First-principles data

HSE06 on r2SCAN geometries run on In-Ga-Zn oxide (amorphous, 2:1:3 metal atomic ratio), O atom (bonded to 2 In and 2 Zn; 3.13 Å from the defect) at an O vacancy (charge +2; the missing O was bonded to 2 In and 2 Zn; nearest metals Zn at 1.8 Å, In at 2.6 Å, Zn at 2.6 Å, In at 2.7 Å and In at 3.4 Å) (remark: such values missed their lab check; a learned potential made the glass; includes a lasting rearrangement of the glass) finished: quadrupole coupling C_Q of ¹⁷O = -1.70 MHz